| formula | system | theory | remark | A_iso(¹⁷O) [MHz] | ¹⁷O hyperfine principal value (smallest in magnitude) [MHz] | principal ¹⁷O hyperfine coupling constant of intermediate magnitude [MHz] | ¹⁷O hyperfine coupling Azz (largest-magnitude principal value) [MHz] |
|---|---|---|---|---|---|---|---|
| InGaZnO4 in the amorphous state | O atom (neighbours Ga at 1.82 Å (which has 3 O), Ga at 1.96 Å (5 O), In at 2.14 Å (6 O); 3.2 Å from the defect) at an O vacancy (charge +1; the missing O was bonded to 2 In and 1 Ga; nearest metals Ga at 1.9 Å, In at 2.1 Å, In at 3.0 Å, Ga at 3.7 Å and Ga at 3.7 Å) | DFT (r2SCAN) | not checked against measurements; a learned potential made the glass; it may ionize in a larger cell; this form is never the stable one in HSE06 | -39.5 | -32.2 | -32.4 | -54.1 |